Simulation summary

| Crystal | Space group | System | Functional | Remark | Result |
|---|---|---|---|---|---|
| AlI3⁻ + AlI3 product channel of electron attachment to [AlI3]2 in the gas phase | - | - | CCSD(T)//ωB97X-D3(BJ) | not checked against measurements | thermochemical threshold E_th(0 K) -0.77 eV |
| GaAlAs2 in the P-4m2 structure with 6.25% C occupancy of the As sublattice (1.4×10²¹ cm⁻³) | - | ordered alloy, periodic array of neutral dopants, at the undoped r2SCAN lattice, no spin-orbit coupling | HSE06 on r2SCAN geometries | not checked against measurements | v_doped/v_undoped (band velocity at the Fermi surface, supercell folding corrected) 0.98; spectral weight retained by the unfolded band at E_F 90 %; projection of the band onto C atoms at the Fermi surface 1.8 %; projected weight of the undoped band on the atom to be replaced, at the Fermi surface 4.8 % |
| α-quartz SiO2(10-10) with 7.6 vicinal silanols per nm² | - | etch step (*O)3SiF + HCl(g) → (*O)2SiClF + *OH (HCl breaking the Si-O back bond), 1.31 nm² cell | r2SCAN+rVV10 | charges from the smooth valence density | combined Bader charge at the saddle point of the atoms originally in the gas phase -0.03 e; summed Bader partial charge of the atoms supplied by the gas (after reaction, before product desorption) -0.05 e |
| substitutional Hf on the W site in amorphous Ta40W35Si25 | - | mean over sites | DFT-r2SCAN | not checked against measurements; a learned potential made the glass; only 1 site gave a value; sites were chosen for an easy hop of the host's atom | binding energy with an adjacent tungsten vacancy, positive when binding is favorable -0.27 eV; migration energy for exchange with a neighbouring W vacancy 1.89 eV; ΔE_a vs W self-diffusion, vacancy hop (barrier difference − binding) -0.61 eV |
| clean, distorted cubic TaN(100) surface | - | surface N atom (bonded to 5 Ta, and to Ru of the adsorbate; 0.8 Å below the adsorbate-free surface's top heavy atom) beside intact adsorbed RuO4, coverage 0.65 per nm² | RPBE ΔSCF on r2SCAN+rVV10 geometries | its lab check passed, but had no case like this; the thin slab distorts; the surface is metastable, as it has a lower form; partly dissociated, with a bond stretched by over 18%; may be in another magnetic state; the slab is probably too thin, so it may be 0.4 eV off; a bond of the surface opens | N 1s binding energy (referenced to the Fermi level, calibrated to one measured line) 397.53 eV; ΔE_B(N 1s) relative to the substrate line -0.92 eV |
| monoclinic zirconium dioxide | - | pair made of F at the O position and a F interstitial (F(O)–F(i)), charge +1, spin 1/2, on the O site with 3 Zr at a mean 2.09 Å, about C1 symmetry, nucleus: Zr with 7 O at 2.06 to 2.32 Å and 1 F at 2.18 Å, 2.24 Å from the atom with the most spin | PBEsol on HSE06 geometries | the isotropic part is numerically unsure by about 3 MHz; the isotropic part lacks core polarization | ⁹¹Zr isotropic hyperfine coupling constant 2.12 MHz |
| amorphous In-Ga-Zn oxide (In:Ga:Zn = 1:2:1) | - | O atom (of those within 4 Å) whose 1s level changes most at interstitial H (charge -1) | HSE06 ΔSCF on r2SCAN geometries | not checked against measurements; a learned potential made the glass; without the cell's charged background, about 0.2 eV higher per unit of positive charge; most sites include a lasting rearrangement of the glass; most sites probably have a lower form | O 1s XPS binding-energy shift from the element's mean in the defect-free film (31-site average) -0.25 eV; O 1s core-level binding energy shift relative to the O average in the defect-free film (minimum over 31 sites) -0.89 eV; XPS binding-energy shift of O 1s from the oxygen average in the defect-free film (highest value among 31 sites) 0.77 eV; mean O 1s binding-energy shift of the 6 sites coordinated by 2 Ga and 1 Zn, referenced to the mean for O in the defect-free film -0.40 eV; mean O 1s binding-energy shift of the 4 sites coordinated by 1 In and 2 Ga, referenced to the mean for O in the defect-free film -0.51 eV; average O 1s chemical shift for oxygen bonded to 1 In, 2 Ga and 1 Zn (4 sites, relative to the mean oxygen binding energy in the defect-free film) 0.00 eV |
| amorphous InGaO_x (In/Ga = 1/2) | - | O atom (bonded to 2 In and 1 Ga at 1.84 to 2.12 Å), defect-free, quenched sample 3 | HSE06 on r2SCAN geometries | such values missed their lab check; a learned potential made the glass | nuclear quadrupole coupling constant C_Q of ¹⁷O 4.60 MHz |
| cubic yttria | - | H interstitial (H(i)), net spin 1 μB at charge 0 and 0 μB at charge -1, in a metastable form at charge 0 | DFT-r2SCAN | one charge is never the lowest (negative U) | offset ΔQ of the potential energy curve minima for charge states 0 and -1 2.81 amu^½ Å; max. atomic displacement, 0/-1 0.15 Å |
| Fe monomer on bare TiC(100) | - | - | RPBE | the same calculation in r2SCAN+rVV10 missed its lab check on barriers | E_a for hopping along the fast-diffusion direction 0.250 eV |
| Si2N2O on (001)-oriented Si | - | Si atom (bonded to 1 H at 1.47 Å, 1 O at 1.66 Å and 2 N at 1.70 to 1.71 Å; 2.1 Å from the defect's centre; 3.5 Å into the amorphous Si2N2O from the interface) at an N vacancy (charge 0; spin moment 1 μB; 2.7 Å into the amorphous Si2N2O from the interface) in a stack | PBEsol ΔSCF on HSE06 geometries | atoms' shifts narrowly missed their lab check; one small model of the interface; atoms move off their sites; the frozen core made Si's shifts 12% too large in test molecules; includes this model's interface dipole | silicon 2p chemical shift excluding final-state screening, referred to the average photoemission line inside the Si without the defect 0.70 eV; Si 2p final-state shift, referenced to the mean peak position in the interior of the pristine Si 1.54 eV |
| amorphous InGaO_x (In/Ga = 1/5) | - | O atom (bonded to 3 Ga at 1.80 to 2.01 Å), defect-free, quenched sample 5 | DFT-r2SCAN | such values missed their lab check; a learned potential made the glass | nuclear quadrupole coupling constant C_Q of ¹⁷O 5.46 MHz; EFG tensor asymmetry 0.51 |
| Hf diffusion in bulk Cu | - | - | DFT-PBEsol | the same calculation in r2SCAN missed its lab check | total activation energy for diffusion 1.75 eV |
| monoclinic HfO2 | P21/c | Ba on Hf's site next to a vacancy of O, on the O site with 3 Hf neighbours at a mean 2.08 Å, net spin 1 μB at charge +1 and 0 μB at charge 0 | DD-r2SCAN | one charge is never the lowest (negative U) | offset ΔQ of the potential energy curve minima for charge states +1 and 0 3.01 amu^½ Å; max. atomic displacement, +1/0 0.29 Å |
| AlN:Hf with compensating cation vacancies, layered hexagonal with the layers fixed flat, cation-site fractions 6.25% Hf and 2.08% vacant | - | clamped to the wurtzite phase's (0001) plane at -2% biaxial strain, one quasi-random Al44Hf3N48 cell | r2SCAN+rVV10 | - | mean Bader charge on Al atoms 2.52 e; mean Bader charge on Hf atoms 2.33 e; mean Bader charge on N atoms -2.46 e |
| bare a-Al2O3 surface | - | C atom (bonded to 2 H, C and S) of intact adsorbed EtSH, coverage 0.90 per nm² | PBEsol ΔSCF on r2SCAN+rVV10 geometries | its lab check passed, but had no case like this; one small patch, and a learned potential made the glass; at best metastable, as a reacted form is lower | C 1s BE (vs. E_vac of the adsorbate-free surface, one-point calibration to experiment) 291.79 eV |
| gas-phase protolysis Mo(N(CH3)2)4 + (CH3)3CNH2 → Mo((CH3)3CNH)(N(CH3)2)3 + HN(CH3)2 | - | - | ωB97M-V//ωB97X-D3(BJ) | - | Eckart κ(T) for the highest transition state at T = 100 °C 1.4; Eckart κ(T) for the highest transition state at T = 200 °C 1.2; Eckart κ(T) for the highest transition state at T = 300 °C 1.1; Eckart κ(T) for the highest transition state at T = 400 °C 1.1 |
| paratellurite (tellurium dioxide) | - | Ag at the Te position (Ag(Te)) | r2SCAN with HSE06 band edges | less sure for a partly filled d or f shell; the host's gap may be too narrow | E(+1/−1) - E_VBM 1.20 eV; E_CBM - E(+1/−1) 2.96 eV; E(−1/−2) - E_VBM 1.50 eV; E_CBM - E(−1/−2) 2.66 eV; E(−2/−3) - E_VBM 2.13 eV; E_CBM - E(−2/−3) 2.04 eV |
| reaction Rh(C2H4)2(acac)* → Rh(C2H4)2* + acac* on Rh(211) precovered with 7.9 NH per nm² | - | 1.78 nm² cell, acac: acetylacetonate | RPBE//rev-vdW-DF2 | it binds differently on the clean surface | transition-state energy relative to that on the clean surface, both referenced to the gas phase 2.37 eV |
| polar orthorhombic (Pca21) HfO2 with Y on 12.5% of the cation sites and compensating vacancies on 3.12% of the O sites | - | (001) film at +2% biaxial strain, one quasi-random Hf28Y4O62 cell, uniform polarization reversal with the polar and spacer layers swapping roles | r2SCAN+rVV10 | - | V/N_cation at the transition state 34.82 Å^3; theoretical E_g (at the transition state) 4.40 eV |
| gaseous c-C4HF7 | - | name: heptafluorocyclobutane | G0W0@ωB97X-D3(BJ)//ωB97X-D3(BJ) | not checked against measurements | binding energy of occupied level 12 counted down from the HOMO, degenerate levels counted once 20.7 eV; binding energy of occupied level 13 counted down from the HOMO, degenerate levels counted once 21.2 eV; binding energy of occupied level 14 counted down from the HOMO, degenerate levels counted once 22.1 eV; binding energy of occupied level 15 counted down from the HOMO, degenerate levels counted once 23.9 eV; binding energy of occupied level 16 counted down from the HOMO, degenerate levels counted once 24.1 eV; binding energy of occupied level 17 counted down from the HOMO, degenerate levels counted once 28.8 eV |
| beta-gallium(III) oxide | - | pair made of Hf at the Ga position and a native O interstitial (Hf(Ga)–O(i)), charge 0, spin 1/2, on the Ga site with 6 O at a mean 2.00 Å, about C1 symmetry, nucleus: O with 3 Ga at 1.84 to 1.94 Å, 2.2 Å from the atom with the most spin | PBEsol on HSE06 geometries | this charge is never the stable one | isotropic hyperfine interaction with the oxygen-17 nucleus -38.8 MHz; electron–nuclear dipolar coupling constant T for ¹⁷O (A∥ = A_iso + 2T) -26.4 MHz; ¹⁷O quadrupole coupling constant 3.99 MHz; site spin magnetisation (Voronoi-cell integration) 0.158 electrons |
| β phase of the clean GaAs(001)-c(4×4) surface | - | neutral O atom on As's site, 1.28 nm² cell | r2SCAN+rVV10 | this method missed its lab check; includes a rearrangement of the surface | segregation energy from the eighth atomic layer to the fourth atomic layer (negative if favourable) -0.66 eV |
| amorphous InGaZnO4 with 6.9 OH per nm² | - | reaction OH* + H2O2 → OOH* + H2O (surface group's replacement), 1.16 nm² cell | transition-state theory on HSE06-D3(BJ)//r2SCAN+rVV10 | not checked against measurements; a higher saddle may lie on the way; one patch of a glass that a learned potential made; the products lie above the transition state | log10 of the first-order rate constant in s⁻¹ for barrier crossing from the adsorbed state at 400 °C 6.4 |
| ferroelectric Pca2_1 HfO2(001) film sandwiched between Ti-terminated TiN(111) electrodes under short-circuit conditions | - | 8 cation planes thick, rock-salt TiN strained to fit the film, abrupt single-domain model, polarization counted from cubic fluorite, with 1 O removed for each outermost cation at its top interface | RPBE on r2SCAN+rVV10 geometries | not checked against measurements; an energy is sensitive to spin | net energy change on reversing the polarization from down to up 0.02 J m⁻² |
| H-passivated Si(100)-2×1 surface made up of H–Si–Si–H dimers | - | band of the bend of CH bonded to two C and Si (mixed with the bend of CH bonded to two C; C-C stretch of CH bonded to two C; the 3rd highest in wavenumber of 3 such; one mode per cell) at the reacting site after the step Si-H* + CoCp2 → Si-C5H5* + CoH(C5H5), 1.2 nm² cell | r2SCAN+rVV10 | not checked against measurements; the product may have lower forms | IR intensity per cell with the field normal to the surface 6.9 km/mol |
| gas-phase dissociative ionization e⁻ + La(NH2)(OiPr)2 → La(NH2)(OiPr) + OiPr⁺ (rearranged) + 2 e⁻ | - | - | PBE0-D3(BJ)//ωB97X-D3(BJ) | not checked against measurements | thermochemical threshold E_th(0 K) 10.20 eV |
| polar Pca2_1 Hf0.5Zr0.5O2(001) slab between two RuAl(110) electrodes held at the same potential | - | 8 cation planes thick, ordered alloy, CsCl-type RuAl strained to fit the film, abrupt single-domain model, polarization counted from cubic fluorite, with 1/2 F added for each outermost cation at its top interface, polarized away from the top interface, at the interface that the polarization points toward | r2SCAN+rVV10 | not checked against measurements; the film reconstructed here | Zr(film)–Al(electrode) contacts per unit interface area 6.3 per nm²; shortest contact distance between film Zr and electrode Al atoms 2.80 Å; mean contact distance between the film's zirconium and the electrode's aluminum atoms 3.05 Å; Hf(film)–Al(electrode) contacts per unit interface area 6.3 per nm²; shortest contact distance between film Hf and electrode Al atoms 2.83 Å; mean contact distance between the film's hafnium and the electrode's aluminum atoms 3.19 Å |
| TaC (tantalum carbide) | Fm-3m | Pd at the Ta position (Pd(Ta)) | RPBE on r2SCAN geometries | not checked against measurements | heat of solution of palladium (references: bulk Pd and bulk Ta) 4.57 eV |
| vacant N site close to the coherent, pseudomorphic Al0.5Ga0.5N/GaN(0001) interface | - | 6.0 Å into the Al0.5Ga0.5N from interface 1, the Ga face, (0001), of GaN against Al0.5Ga0.5N, at a site bonded to 2 Al + 2 Ga | TASK | one site in one model; shallow levels aren't counted | thermodynamically stable charge state for E_F at the GaN valence band maximum 3 e; stable charge state for the Fermi level at the GaN conduction band minimum 0.00 e |
| amorphous LaAlO3 | - | one H2 molecule, at one cell's bottleneck, in a ring of 2 Al, 2 La and 4 O atoms, centred 1.13 Å from the nearest atom of the undisturbed glass, closest contact H to O 1.87 Å, at the transition state | r2SCAN+rVV10 | a learned potential made the glass; bonds of the glass change; for the intact gas, which may also react with the glass | highest harmonic vibrational wavenumber of the guest in the rigid glass 4100 cm⁻¹; 2nd highest guest harmonic frequency in the frozen-host approximation 1050 cm⁻¹; 3rd highest harmonic vibrational wavenumber of the guest in the rigid glass 790 cm⁻¹; 4th highest harmonic frequency from the guest-only partial Hessian 760 cm⁻¹; 5th highest harmonic frequency from the guest-only partial Hessian 510 cm⁻¹ |
| Zr2Al2O7 in the amorphous state | - | reaction Zr-O + H2 → Zr-H + H-O of one molecule with one Zr-O bond, at one 2.21 Å bond picked as typical, with the attacked Zr bonded to 7 O, and the leaving O to 2 Al and 1 Zr at angles of 97° and 139° to the bond | rev-vdW-DF2 on r2SCAN+rVV10 geometries | the same calculation in r2SCAN+rVV10 missed its lab check on reaction energies; a learned potential made the glass; other bonds change too; the search is unsure in glasses with a metal; the attacked bond doesn't fully break | ΔE_rxn (vs. free molecule + empty glass, negative = favourable) 2.09 eV |